DFT results

At the r2SCAN+rVV10 level, Mo₃N₂ (space group R3̄m) shows a formation energy from the elements of -0.48 eV atom⁻¹.